Calculated properties

VPd<sub>2</sub>Au in P4/mmm, uniaxially strained by -0.75% along [100]
functional: rSCAN
calculated bandgap: 0.00 eV